| Crystal | Symmetry | Functional | Energy of formation [eV per atom] | experiment |
|---|---|---|---|---|
| Cs2Na2PbSi11As10P2 | Pm | DFT-r2SCAN | -0.27 | - |
| manganese aluminum | I41/amd | DFT-r2SCAN | -0.29 | MnAl (phase not stated): formation enthalpy = -43.4 kJ/mol, or -0.225 eV/atom |